Computed values

Within r²SCAN+D3(BJ), a sheet of HfNb2Te6 (C2/m) (2 layers) is found to have an average nearest-neighbor distance ⟨dNN⟩ of 2.801 Å, a geometric thickness (center to center of the outermost atoms) of 10.53 Å and a mean spacing of neighbouring layers of 6.787 Å.